At the transition-state theory on optB88-vdW//r2SCAN+rVV10 level, the reaction MoCl5 → MoCl4* + Cl* at a full inhibitor layer of ethanol (bound by EtOH → C2H5O* + ½ H2; 5.9 per nm²) on bare Mo(110) (1.54 nm² cell, gas at 10 Pa) (remark: not checked against measurements; an upper limit; its electronic state is in doubt; other bonds change too; the adsorbed precursor is ionized, so this holds only at about one per cell; the inhibitors move aside, over an unknown barrier; with estimated vibrations) shows a log10 of the net rate per site in s⁻¹, ignoring competing reactions (250 °C) of 4.1, a log10 of the net rate per site in s⁻¹, ignoring competing reactions (400 °C) of 4.1 and a log10 of the net rate per site in s⁻¹, ignoring competing reactions (550 °C) of 4.0.
At the a collision-limit estimate on r2SCAN-D4//PBE0-D3(BJ) level, the gas-phase reaction Ni(CO)3(py) → Ni(CO)2(py) + CO (py: pyridine) (remark: not checked against measurements) shows a log10 of an upper bound on the high-pressure rate constant in s⁻¹ (200 °C) of 2.5, a log10 of an upper bound on the high-pressure rate constant in s⁻¹ (300 °C) of 5.1 and a log10 of an upper bound on the high-pressure rate constant in s⁻¹ (400 °C) of 6.8.
According to hybrid DFT (HSE06), a defect pair of Si-site P and Si-site C (P_Si–C_Si) in beta-Si3N4 (space group P63/m, hexagonal) (charge 0, spin 1/2, about C1 symmetry, nucleus: Si with 4 N at 1.72 to 1.76 Å, 2.73 Å from the atom with the most spin) (remark: the isotropic part lacks core polarization) has an isotropic ²⁹Si hyperfine coupling a of -48.5 MHz and an axial ²⁹Si hyperfine coupling b (A∥ = a + 2b) of -2.55 MHz.
At the DFT (r2SCAN) level, a Ga atom (neighbours O at 1.76, 1.85 and 1.90 Å; H at 1.56 Å; nearest metal Ga at 3.10 Å; 1.56 Å from the defect) at an O vacancy holding two H (charge +2; as one H on metal and a hydroxyl; the missing O was bonded to 4 Ga; nearest metals Ga at 1.8 Å, Ga at 2.1 Å, Ga at 2.2 Å, Ga at 2.4 Å and Ga at 3.3 Å) in Ga2O3 in the amorphous state (remark: not checked against measurements; a learned potential made the glass; without the cell's charged background, about 0.2 eV higher per unit of positive charge; with the core hole its sign may differ) shows an initial-state Ga 1s binding-energy shift (relative to its element's mean in the defect-free film) of 0.11 eV and an initial-state Ga 1s binding-energy shift (relative to the same atom without the defect) of 0.18 eV.
According to ωB97M-V/SMD//B3LYP-D4 with no outer waters, the complexation equilibrium [Cu(H2O)6]²⁺ + C6H5O⁻ ⇌ [Cu(C6H5O)(H2O)5]⁺ + H2O in water (ligand, in any protonation state: phenolate) (remark: this method missed its lab check; the method's mean absolute error on like measurements is 8.1 log units) has a log10 of the binding constant at 25 °C of 11.9 and a standard Gibbs energy of reaction at 25 °C of -68.2 kJ/mol.
According to ωB97M-V without VV10//ωB97X-D3(BJ), gaseous XeF3 (name: xenon trifluoride) has a dipole moment of 2.11 D.
According to r2SCAN+rVV10 with HSE06 band edges, As-site P (P_As) in cubic ordered In0.75Al0.25As (space group P-43m, cubic) (an ordered alloy) has an only stable charge of 0.00 e.
At the r2SCAN on r2SCAN+rVV10 geometries level, a Cl atom (in Cl2Hf; bonded to Hf, and to Hf of the surface) of the adsorbed product of the step HfCl3* → HfCl2* + Cl* (earlier: HfCl4 dissociates at its bond to Cl) on clean m-HfO2(-111) (coverage 0.76 per nm²) (remark: the product may have lower forms) shows a Bader charge of Cl (ground state) of -0.68 e, a Bader charge of Cl (with the core hole, counting its charge) of 0.05 e and an adsorbate's gain of Bader electrons with the core hole (which overstates the charge transfer) of 0.25.
According to harmonic transition-state theory on rev-vdW-DF2, *RuCl(CO)3 → *Ru(CO)3 + *Cl over Ru(0001) (remark: this method missed its lab check on barriers) has a log10 of the forward rate constant in s⁻¹ (200 °C) of 12.2, a log10 of the forward rate constant in s⁻¹ (300 °C) of 12.2, a log10 of the forward rate constant in s⁻¹ (400 °C) of 12.2 and a log10 of the backward rate constant in s⁻¹ (300 °C, per site at unit coverages) of 10.8.
At the scalar-relativistic Hartree-Fock level, an isolated neutral Na–Kr atom pair (lowest electronic state found, head-on collision, by centre-of-mass energy) (remark: not checked against measurements) shows a distance of closest approach (at 1 eV) of 2.327 Å, a distance of closest approach (at 3 eV) of 1.974 Å, a distance of closest approach (at 10 eV) of 1.621 Å, a distance of closest approach (at 30 eV) of 1.290 Å, a distance of closest approach (at 100 eV) of 0.933 Å and a distance of closest approach (at 300 eV) of 0.694 Å.
According to r2SCAN ΔSCF on r2SCAN+rVV10 geometries, a C atom (bonded to H, 2 C and Sn) of gaseous tris(dimethylamido)(isopropyl)tin (Sn(iPr)(NMe2)3) (isolated molecule) has a core-level C 1s binding energy (from the vacuum level, calibrated to one measured line) of 289.93 eV, a core-level C 1s binding-energy shift (relative to C bonded to 4 H in gaseous CH4) of -0.91 eV, an initial-state part of the C 1s shift (relative to C bonded to 4 H in gaseous CH4) of 1.00 eV and a final-state (screening) part of the C 1s shift (relative to C bonded to 4 H in gaseous CH4) of -1.91 eV.
At the HSE06 + Boltzmann transport with a constant mean free path level, orthorhombic Hf2CuSi4 (space group Cmcm, orthorhombic) (r2SCAN structure, axes c < a < b) (remark: not checked against measurements) shows a transverse orbital magnetoresistance Δρ/ρ (averaged over three axes, with field times mean free path at 100 T nm) of 3.4 %, a transverse orbital magnetoresistance Δρ/ρ (averaged over three axes, with field times mean free path at 1000 T nm) of 88 %, a longitudinal orbital magnetoresistance Δρ/ρ (averaged over three axes, with field times mean free path at 100 T nm) of 1.5 % and a longitudinal orbital magnetoresistance Δρ/ρ (averaged over three axes, with field times mean free path at 1000 T nm) of 21 %.
At the DFT (r2SCAN) level, an O atom (bonded to 3 In and 1 Zn; 2.41 Å from the defect) at interstitial H (charge -1; as H on metal; nearest metals Zn at 1.6 Å, Zn at 1.8 Å, In at 2.7 Å, In at 2.7 Å and Zn at 3.2 Å) in InGaZnO4 in the amorphous state (remark: such values missed their lab check; a learned potential made the glass; usually not the lowest form at this charge; includes a lasting rearrangement of the glass) shows a quadrupole coupling C_Q of ¹⁷O of 3.04 MHz and a field-gradient asymmetry η of 0.52.
According to DFT (r2SCAN), Mn at the Σ = 9 (221)[1-10] symmetric tilt grain boundary in fcc Ir (substituting for Ir, 4.51 solute atoms per nm²) has a shortest Mn-Ir distance of 2.63 Å, a shortest Mn-Mn distance of 2.72 Å, a Bader charge of the Mn solute of 0.97 e, an expansion normal to the boundary, relative to the clean one of -0.03 Å and a magnetic moment of the Mn solute of 3.59 μB.
According to DFT (r2SCAN), RbAu3Ga2 (space group Pnma) (r2SCAN structure, axes b < c < a) has a product ρλ of resistivity and mean free path (constant mean free path, along a) of 34.2 ×10⁻¹⁶ Ω m², a product ρλ of resistivity and mean free path (constant mean free path, along b) of 19.7 ×10⁻¹⁶ Ω m², a product ρλ of resistivity and mean free path (constant mean free path, along c) of 57.6 ×10⁻¹⁶ Ω m² and a product ρλ of resistivity and mean free path (constant mean free path, from the conductivity's mean over directions) of 30.8 ×10⁻¹⁶ Ω m².
At the hybrid DFT (HSE06) level, filled skutterudite SrRu4Sb12 (r2SCAN structure) shows a mean Fermi velocity of 3.55 ×10⁵ m/s.
At the hybrid DFT (HSE06) level, C substitutional at the Te site of freestanding single-layer GaTe (remark: such values missed their lab check) shows a transition level above valence band (0/-1) of 1.08 eV, a transition level below conduction band (0/-1) of 1.09 eV, a transition level relative to the vacuum level (0/-1) of -4.65 eV, a transition level above valence band (-1/-2) of 2.67 eV, a transition level below conduction band (-1/-2) of -0.49 eV and a transition level relative to the vacuum level (-1/-2) of -3.06 eV.
At the HSE06+D3(BJ)//r2SCAN+rVV10 level, a 4-atom Cu nucleus on low-cristobalite SiO2(101) covered with 4.9 NH2 per nm² (unreacted with the surface) (remark: the same calculation in r2SCAN+rVV10 missed its lab check; may include a change of the surface itself; the surface is metastable, as it has a lower form; the flat form isn't level) shows an energy of the heaped or upright form less the flat-lying form of 0.06 eV.
At the DFT (r2SCAN) level, Bi at the Σ17 (410)[001] symmetric tilt grain boundary in fcc Cu (one solute atom per 0.79 nm²) (remark: only its sign was checked against measurements) shows a Rice-Wang change in the work of separation per solute atom (negative if embrittling) (solute at its most stable site on either fracture surface) of -1.56 eV and a change in the work of separation per area (solute at its most stable site on either fracture surface) of -0.32 J/m².
According to PBEsol on HSE06 geometries, an O-site vacancy (V_O) in sinoite (Si2N2O) (charge +1, spin 1/2, about Cs symmetry, nucleus: N with 3 Si at 1.69 to 1.75 Å, 1.69 Å from the atom with the most spin, mean of 2 alike, the lower in isotropic coupling's size of 2 such) (remark: this charge is never the stable one) has an isotropic ¹⁴N hyperfine coupling a of 12.0 MHz, an axial ¹⁴N hyperfine coupling b (A∥ = a + 2b) of 2.83 MHz, a quadrupole coupling eQVzz/h of ¹⁴N of -1.85 MHz and a net spin on the atom (in its Voronoi cell) of 0.057 electrons.
At the transition-state theory on optB88-vdW//r2SCAN+rVV10 level, the reaction [C2H3O2]* + Ru(tmm)(CO)3 → [C2H3O2]Ru(tmm)(CO)2* + CO (Ru(tmm)(CO)3 = tricarbonyl(trimethylenemethane)ruthenium) at a full inhibitor layer of acetic acid (bound by AcOH → C2H3O2* + ½ H2; 7.4 per nm²), less one molecule per cell, on bare (110) face of tungsten (1.48 nm² cell, gas at 10 Pa) (remark: not checked against measurements; a lower path may exist; an unconfirmed saddle; with estimated vibrations) shows a log10 of the rate constant of the reaction from the adsorbed state in s⁻¹ (250 °C) of -9.3.
According to RPBE//r2SCAN+rVV10, the reaction SiH2I2(g) → SiH2I* + I* (dissociative adsorption) at the two atoms of one dimer (bare Ge and bare Ge) on otherwise H-covered Ge(001)-2×1 (2.56 nm² cell) (remark: not checked against measurements) has an adsorption energy before reaction (negative if bound) of 0.20 eV and a reaction energy (from the separated reactants to the product) of -1.11 eV.
At the DFT (r2SCAN) level, the coherent twin boundary on (111) in ZnTe (space group F-43m) (a rotation twin, with 10×10²⁰ free electrons per cm³) shows an expansion normal to the fault of -0.019 Å.
At the r2SCAN ΔSCF on r2SCAN+rVV10 geometries level, a C atom (in C12H33HfN4; bonded to 2 H, N and C; C-N 1.46 Å, C-C 1.53 Å; one of 3 alike) of reacted Hf(NEtMe)4 (turned into C12H33HfN4 (with H from the slab, on O)) on a-Al2O3 with OH coverage of 7.2 nm⁻² (coverage 0.45 per nm²) (remark: not checked against measurements; one small patch, and a learned potential made the glass; the surface is metastable, as it has a lower form; other products may be lower) shows a core-level C 1s binding-energy shift (relative to C bonded to 2 H, N and C in gaseous Hf(NEtMe)4) of -0.05 eV, an initial-state part of the C 1s shift (relative to C bonded to 2 H, N and C in gaseous Hf(NEtMe)4) of 0.52 eV and a final-state (screening) part of the C 1s shift (relative to C bonded to 2 H, N and C in gaseous Hf(NEtMe)4) of -0.57 eV.